First-principles data

According to RPBE//r2SCAN+rVV10, the reaction O(surface) + 2 HBr(g) → 2 Br(surface) + H2O(g) on initially clean amorphous InGaZnO$_{4}$ with 6.0 O atoms per nm² each replaced by 2 Br (A = 1.16 nm² per surface cell) (remark: not checked against measurements; a rebuilt layer, which a real surface needn't reach; one patch of a glass that a learned potential made) has a mean energy change of the reaction on going from zero to this coverage of -1.75 eV and a coverage-averaged reaction energy, 3.4 nm⁻² → this coverage of -1.74 eV.
At the r2SCAN+rVV10 level, acetylacetone (enol) adsorbed on methylated a-SiO$_{2}$ slab modeling SiOCH, bearing 2.8 Si-CH$_{3}$ groups and 1.4 OH groups per nm² (slab cell with a surface area of 1.45 nm²) (remark: one patch of a glass that a learned potential made; the slab may have a lower form) shows a d(O_ads–H_surf), shortest of 1.67 Å and a sum of the Bader net atomic charges over the adsorbed molecule of 0.04 e.